With HSE06+D3, we obtain for brookite (TiO₂) an enthalpy of formation of -3.19 eV atom⁻¹. As measured, it has a formation enthalpy of -941.8 kJ/mol (brookite, 298 K).